Simulation summary

When IrF6 adsorbed on Ir(211) precovered with 7.3 O per nm² (1.09 nm² cell) is calculated with rev-vdW-DF2 (remark: the layer rearranges into a higher form than its reference, and a lower one may exist), the shortest adsorbate-to-substrate F–Ir bond distance is 2.15 angstrom and the max. Ir-F bond length (adsorbate) is 2.02 angstrom.